Simulation summary

InP, Ta_i diffusion, path: the lowest for long-range travel, charge +4
functional: HSE06
remark: the same calculation in r2SCAN missed its lab check
lowest principal value of the migration dipole tensor, P_saddle − ⟨P_ground⟩ with the ground state averaged over its orientations (positive when it dilates the lattice): 0.4 eV
intermediate principal value of the saddle-point elastic dipole tensor relative to the orientation-averaged ground state (positive = expansive): 2.8 eV
ΔP_max, largest principal elastic dipole of the transition state after subtracting the orientation-averaged ground-state dipole (positive for dilatation of the crystal): 2.8 eV

zinc-blende BN, N-vacancy-assisted migration of N-site C, path: the lowest for long-range travel, charge 0
functional: HSE06
remark: not checked against measurements
lowest principal value of the migration dipole tensor, P_saddle − ⟨P_ground⟩ with the ground state averaged over its orientations (positive when it dilates the lattice): -11.5 eV
intermediate principal value of the saddle-point elastic dipole tensor relative to the orientation-averaged ground state (positive = expansive): 7.0 eV
ΔP_max, largest principal elastic dipole of the transition state after subtracting the orientation-averaged ground-state dipole (positive for dilatation of the crystal): 35.4 eV